amorphous TiO2 with 4.1 OH per nm², carrying the product of O-H* + Mo(NMe2)4 → O-Mo(NMe2)3* + HNMe2, reaction Mo(NMe2)3* + H2 → MoH(NMe2)2* + HNMe2, 1.46 nm² cell / r²SCAN+rVV10 (remark: its electronic state is in doubt; one patch of a glass that a learned potential made; the precursor's own reaction is doubtful) / interatomic distance across the newly formed Mo–H bond in the relaxed product 1.71 Å
amorphous MoO3 with 4.1 OH per nm² (a model of molybdenum's native oxide), carrying the product of MoOCl4 → MoOCl3* + Cl*, reaction MoOCl3* + H2 → MoHOCl2* + HCl, 1.46 nm² cell / r²SCAN+rVV10 (remark: one patch of a glass that a learned potential made; the precursor's own reaction is doubtful) / interatomic distance across the newly formed Mo–H bond in the relaxed product 1.70 Å